DFT results

Compound & Symmetry & Case & Theory & Remark & Result \\
\hline
bare α-quartz SiO2(0001), closed by siloxane bridges & - & band of the N-C stretch of CH3 bonded to N (mixed with the C-C stretch of CH3 bonded to C; rock of CH3 bonded to C; 4 modes per cell) at the reacting site after the step Hf(NEtMe)4 → Hf(NEtMe)3* + NEtMe*, A_cell = 1.4 nm² & r2SCAN+rVV10 & such values missed their lab check in r2SCAN+rVV10; the product may have lower forms & harmonic vibrational frequency (intensity-weighted average) 1000 1/cm \\
Sn-doped rutile TiO2 (4 Sn replacing Ti in 8 formula units) & - & one special quasirandom structure, stress-free, monoclinic Cm, axes of the ideal rutile cell ordered a ≤ b & GGA-PBEsol & not checked against measurements; the cell is polar, so this may be a frozen ferroelectric's response; undoped rutile TiO2 comes out much too soft; includes local shifts around the defects & polarization P from ionic displacements and formal charges 7.5 μC/cm2 \\
the gas-phase dissociative ionization e⁻ + HfF4(thf) → HfF3(thf) + F⁺ + 2 e⁻ & - & thf: tetrahydrofuran & ωB97M-V//ωB97X-D3(BJ) & not checked against measurements & thermodynamic threshold energy at 0 K 24.47 eV \\
hexagonal aluminum nitride (AlN) & P63mc, no. 186 & O_N at the PSF on the (11-20) plane, R = 1/2[1-101], q = +1 & PBEsol on r2SCAN geometries & not checked against measurements & ΔE_seg (site adjacent to the fault plane, nearest position, negative = segregation favored) -0.260 eV \\
2×1-reconstructed Si(001) with rebonded SB steps, otherwise H-terminated & - & reaction Ga(C2H5)3(g) → Ga(C2H5)2* + C2H5* (dissociative adsorption) at two neighbouring rebonded atoms at a step's foot (bare Si and bare Si), lateral cell area of 4.73 nm² & r2SCAN+rVV10 & - & new Ga-Si bond length in the product 2.40 angstrom; new C-Si bond length in the product 1.90 angstrom \\
bare (0001) face of ruthenium & - & reaction Hf(NMe2)4 → Hf(NMe2)3* + NMe2* (Hf(NMe2)4 = tetrakis(dimethylamido)hafnium) at a full inhibitor layer of HCOOH (bound by HCOOH → CHO2* + ½ H2; 7.6 per nm²), slab cell with a surface area of 1.57 nm² & rev-vdW-DF2//r2SCAN+rVV10 & not checked against measurements; from a constrained structure, not a true saddle; the inhibitors move aside, over an unknown barrier & saddle-point energy relative to the isolated reactants 4.48 eV; E_a from the adsorbed state 5.28 eV; increase in TS energy caused by the inhibitor, relative to the uninhibited surface, each at its best site 7.04 eV \\
SiHF* → SiF* + H* on Ir(211) & - & - & rev-vdW-DF2 & this method missed its lab check; the saddle is mainly another motion than the bond's breaking & transition-state energy relative to the adsorbed reactant 0.06 eV \\
substitutional Ag at a site 4.6 Å below the Pt(111) surface & - & - & BEEF-vdW on rescaled rev-vdW-DF2 geometries & the same calculation in rev-vdW-DF2 missed its lab check on pure metals & energy to replace one platinum atom with silver using the elemental solids as reservoirs 0.12 eV \\
Na adatom on free-standing 1L 1H-WSe2 with a WSe6 nanopore (one W and all six Se bonded to it absent) & - & - & RPBE on r2SCAN+rVV10 geometries & the same calculation in r2SCAN+rVV10 missed its lab check; the empty opening is metastable & adsorption energy at the most stable site, relative to the isolated atom (positive = bound) 2.74 eV; relative energy of the permeation transition state (reference: isolated atom) -2.46 eV; energy at the most stable site relative to an adatom on the pristine sheet -2.57 eV; energy of the penetration transition state referenced to the adatom on the pristine sheet -2.29 eV \\
polar o-Hf0.5Zr0.5O2 with 6.25% of the cations replaced by Gd and 1.56% of the O sites left vacant as compensation & - & (111) epitaxial film, biaxial strain of +3%, alloy modelled by one Hf15Zr15Gd2O63 SQS, spatially uniform switching by oxygen transit through the metal planes, via Pbcm & HSE06 on r2SCAN+rVV10 geometries & not checked against measurements & switching barrier E_b 192.9 meV per formula unit \\
rutile-type TiO2 with 2 substitutional Al on the Ti sublattice and 1 vacancy on the O sublattice per 16-formula-unit cell & - & (001) layer lattice-matched by strain to RuO2, lowest in energy of the arrangements tried, Cm space group & GGA-PBEsol & not checked against measurements; the rutile cell can't hold a distortion that may lower it & ω_min of the optical phonons at Γ (47-atom cell, nonanalytic term excluded) 20 1/cm; max. optical phonon freq. at Γ (47-atom cell, no NAC) 904 1/cm \\
amorphous MoO3, OH coverage 4.1 nm⁻² (native MoOx model) & - & reaction O-H* + MoOCl4 → O-MoOCl3* + HCl, slab cell with a surface area of 1.46 nm² & HSE06-D3(BJ)//r2SCAN+rVV10 & not checked against measurements; one patch of a glass that a learned potential made & energy of the separated products relative to the separated reactants -0.37 eV \\
antipolar orthorhombic (Pbca) ZrO2 with Ce on 6.25% of the cation sites & - & clamped to the polar phase's (001) plane at 0% biaxial strain, in its own lowest orientation, one quasi-random Zr30Ce2O64 cell & r2SCAN+rVV10 & - & Bader charge of Ce (average) 2.41 e; Bader charge of Zr (average) 2.69 e; Bader charge of O (average) -1.34 e \\
interstitial Cu in amorphous GeS2 & - & charge state q = -1, electron chemical potential at midgap, average over the cells' most stable sites & r2SCAN+rVV10 on r2SCAN geometries & not checked against measurements; a learned potential made the glass; the guest binds to a flaw of the glass in some cells & E_sol (ref. bulk Cu) -0.36 eV; solution energy (atomic Cu reference) -4.49 eV \\
low-density amorphous InGaZnO4 (5.24 g/cm³) & - & O atom (bonded to 3 In and 1 Ga; 3.06 Å from the defect) at interstitial H (charge +1; as a hydroxyl; nearest metals Zn at 2.4 Å, Zn at 2.4 Å, In at 2.7 Å, In at 2.7 Å and In at 2.7 Å) & r²SCAN & such values missed their lab check; a learned potential made the glass & nuclear quadrupole coupling constant C_Q of ¹⁷O -2.35 MHz; asymmetry parameter of the nuclear quadrupole interaction 0.79 \\
2H-WS2 & P63/mmc, no. 194 & manganese incorporated on the tungsten sublattice & r2SCAN+rVV10 with HSE06 band edges & a further charge may be stable; this method missed its lab check & q_max (stable charge states) 1 e \\